Computed values

formula & space group & system & functional & remark & result \\
\hline
SnAu$_2$SrSe$_4$ & I222 & - & DFT (PBEsol) & without LO-TO splitting & highest Γ-point phonon frequency 228 cm⁻¹ \\
Heusler InNi$_2$U & - & - & HSE12 & - & N(E) within ~0.2 eV of E$_F$ 0.722 states/eV per atom; mean carrier speed at the Fermi energy 3.631 10⁵ m/s \\
Ru$_2$Ni$_2$VSi$_3$ & P-4m2 & - & HSE06 hybrid DFT & - & calculated energy gap 0.00 eV \\
SnHgS2 & P-1 & - & SevenNet-0 (machine-learned potential) & doubtful; without LO-TO splitting & highest Γ-point phonon frequency 247 cm⁻¹ \\
chalcopyrite silver gallium selenide & - & Re$_{\mathrm{Ga}}$ defect, sublattice concentration 1/8 & r2SCAN meta-GGA & - & substitution energy E$_{sub}$ 3.56 eV \\
Al$_4$InAs$_4$Sb & R3m & - & DFT (PBEsol) & - & hole conductivity effective mass (directional harmonic mean) 0.219 mₑ; VRH shear modulus G 33.81 GPa; isotropic Young's modulus in the Voigt–Reuss–Hill (VRH) scheme 86.19 GPa; elastic constant C$_{11}$ 114.6 GPa; elastic constant C$_{12}$ 40.62 GPa \\
LaNiN & P42/mmc & O substituting for N, 1 in 8 & DFT (PBEsol) & - & substitution energy E$_{sub}$ -2.01 eV \\
Fe7GaN2 & Fm-3m & neutral N vacancy, 40-atom cell & PBEsol+DMFT & - & maximum dynamically screened moment of a d shell in the paramagnetic state 2.732 μB; largest equal-time local magnetic moment of any d shell 2.900 μB \\